First-principles data

Br3I3Mn2 (#6) was studied in r2SCAN+U+rVV10, where its magnetic moment per atom equals 1.06 μ_B/atom.
Within r2SCAN, IrK2NaO4 (#82) is found to have a distance to the convex hull of 85 meV per atom, a cohesive energy of 3.99 eV per atom, a density ρ of 4.44 g/cc, an energy of formation including the spin-orbit interaction of -1.333 eV per atom and a cohesive energy with SOC of 3.90 eV per atom.
Within r2SCAN, Ca4O20Si4Sn3Ti (#2) is found to have a G-modulus of 61.6 GPa, a Young's modulus E of 159 GPa, a negative ratio of transverse to axial strain of 0.29, a density ρ of 4.29 g/cc, an incompressibility K of 119 GPa and a universal anisotropy factor AU of 1.9.
Within r2SCAN, Ac4CuO7 (#12) is found to have a volume of 16.8 A^3/atom.